Computed values

formula & symmetry & case & observed & functional & remark & result \\
\hline
ordered Ga$_{0.4}$Al$_{0.6}$As$_{0.6}$Sb$_{0.4}$ & Imm2 & (100)-oriented surface, 6.2 Å slab & - & r2SCAN+SOC & doubtful: it includes the strain energy of another functional's geometry & E$_{surf}$ 0.7 J/m² \\
YSc$_{2}$N$_{3}$ & Cmcm & (100)-oriented surface, 17.1 Å slab & - & r2SCAN+D3(BJ) & - & ionization energy 3.5 eV \\
Ti$_{2}$IrSi$_{2}$ & P4/mbm & (100)-oriented surface, 6.1 Å slab & - & LDA & doubtful: it includes the strain energy of another functional's geometry & E$_{surf}$ 2.6 J/m² \\
W$_{5}$MoIr$_{5}$Cu & Pm & neutral tungsten monovacancy (site 1 of 5), periodic cell with 24 atoms & - & r2SCAN+SOC & - & near-Fermi-level density of states (DOS, window half-width ≈ 0.4 eV) 0.703 states/eV per atom \\
La$_{3}$GeS$_{2}$ & Immm & - & - & r2SCAN+SOC & - & near-Fermi-level density of states (DOS, window half-width ≈ 0.2 eV) 0.326 states/eV per atom \\
La$_{2}$Pd$_{4}$As$_{3}$Te & P-4m2 & neutral arsenic on the palladium site (site 3 of 3), supercell size: 30 atoms, reference: pure elements & - & vdW-DF3-opt1 & doubtful: it includes the strain energy of another functional's geometry & E$_{f}$ 1.5 eV \\
NaAuO$_{2}$ (sodium aurate) & Cmcm & (100)-oriented surface, 7.2 Å slab & - & HSE06 & - & E$_{surf}$ 0.2 J/m² \\
Sr$_{2}$Nb$_{2}$O$_{7}$ (strontium pyroniobate) & C2/m & - & - & r2SCAN+D3(BJ) & - & hole eff. mass (directional harmonic avg.) 1.967 m0 \\
Ba3MgGe2 & Ibam & (010) surface, 15.3 Å film & - & HSE06 & - & theoretical bandgap energy 0.5 eV \\
TaNb$_{2}$Si$_{2}$ & P4/mbm & (100)-oriented surface, 6.7 Å slab & - & MS-B86bl & doubtful: it includes the strain energy of another functional's geometry & E$_{surf}$ 2.6 J/m² \\
Mg2SiO4 & P-3m1 & Pd substituting for Mg (site 1 of 2), 1 in 8 & - & r2SCAN+SOC & - & total spin magnetic moment of the cell 1.991 μB; largest on-site spin moment 1.495 μB; maximum on-site orbital magnetic moment (absolute value) 0.215 μB \\
Sc2Co3Cu4 & Fmmm & - & - & BEEF-vdW & - & magnetic moment per atom 0.3 μB/atom \\
La$_{3}$Al$_{4}$Si$_{6}$ & P-3m1 & neutral lanthanum monovacancy (12-fold site), periodic cell with 52 atoms & - & rev-vdW-DF2 & - & near-Fermi-level density of states (DOS, window half-width ≈ 0.4 eV) 0.306 states/eV per atom \\
L12 Fe$_{3}$Ge & - & substitutional scandium impurity at the iron site, substituted fraction x = 1/24 & - & r2SCAN+rVV10 & doubtful: it includes the strain energy of another functional's geometry & substitution energy E$_{sub}$ -0.3 eV \\
ScPdAg & Cmcm & neutral silver monovacancy, periodic cell with 36 atoms & - & MS-B86bl & - & near-Fermi-level density of states (DOS, window half-width ≈ 0.4 eV) 0.471 states/eV per atom \\
Ta$_{4}$Pt$_{5}$Zn & P4/mmm & - & - & PET-OMat-S (machine-learned potential) & - & heat of formation -0.6 eV per atom \\
NiV$_{2}$O$_{6}$ (nickel metavanadate) & C2/c & - & - & r2SCAN+rVV10 & - & theoretical max. energy gap near E$_{F}$ 2.196 eV; theoretical gap between the highest occupied and lowest unoccupied levels 2.196 eV \\
Ba$_{2}$AuZn$_{3}$ & Fmmm & neutral barium monovacancy (next to 4 Au and 8 Zn), periodic cell with 36 atoms & - & PBEsol & - & near-Fermi-level density of states (DOS, window half-width ≈ 0.4 eV) 0.659 states/eV per atom \\
In3GaAsSb3 & R3m & (11-20) surface, 11.2 Å film & - & SevenNet-l3i5 (machine-learned potential) & - & E$_{surf}$ 0.3 J/m² \\
MgBiS$_{2}$Br & C2/m & (100)-oriented surface, 12.6 Å slab & - & r2SCAN & - & theoretical direct band gap 1.710 eV \\
TiCo2Al5 & I4/mmm & - & - & LDA & - & near-Fermi-level density of states (DOS, window half-width ≈ 0.4 eV) 0.504 states/eV per atom \\
Fe$_{2}$CoPt$_{2}$Ni & P4mm & (110)-oriented surface, 5.6 Å slab & - & PBEsol & doubtful & spin polarization around the Fermi energy -61.27 % \\
NiCuAl$_{3}$ & R3m & (11-20)-oriented surface, 4.2 Å slab & - & HISS & doubtful & near-Fermi-level density of states (DOS, window half-width ≈ 0.2 eV) 0.463 states/eV per atom \\
Pd$_{6}$Au$_{2}$Ag & C2/m & neutral gold monovacancy, periodic cell with 36 atoms & - & HSE06 & - & near-Fermi-level density of states (DOS, window half-width ≈ 0.4 eV) 0.707 states/eV per atom \\
ordered Hg$_{0.4}$Zn$_{0.6}$Se & Imm2 & (100)-oriented surface, 8.2 Å slab & - & HISS & - & ionization energy 6.4 eV \\
V$_{4}$Cr$_{2}$Mn$_{3}$ & P-3m1 & - & - & PET-OMat-S (machine-learned potential) & - & cell volume per atom 12 Å³ per atom \\
Pt$_{3}$Ni$_{4}$ & R-3m & - & - & MEAM (force field) & - & incompressibility 226 GPa \\
ZrSe2 & R-3m & - & - & r2SCAN+D3(BJ) & - & hole eff. mass (directional harmonic avg.) 0.283 m0 \\
Ti$_{2}$ZnAl$_{3}$ & P6$_{3}$/mmc & neutral titanium monovacancy, supercell size: 36 atoms, reference: pure elements & - & MACE-MPA-0 (machine-learned potential) & - & E$_{f}$ 2.3 eV \\
AlB2-type zirconium diboride & - & substitutional sulfur impurity at the boron site, substituted fraction x = 1/16 & - & mBEEF & - & near-Fermi-level density of states (DOS, window half-width ≈ 0.4 eV) 0.255 states/eV per atom \\
NpAsS & P4/nmm & (100)-oriented surface, 9.5 Å slab & - & PET-OMat-S (machine-learned potential) & - & E$_{surf}$ 1.0 J/m² \\
Ca$_{2}$Nb$_{2}$O$_{7}$ (calcium pyroniobate) & Fd-3m & substitutional strontium impurity at the calcium site, substituted fraction x = 1/8 & undoped Ca2Nb2O7 (phase not stated): band gap = 4.3 eV (powder) & DD-RSH-CAM & - & theoretical max. energy gap near E$_{F}$ 3.584 eV; theoretical gap between the highest occupied and lowest unoccupied levels 3.584 eV \\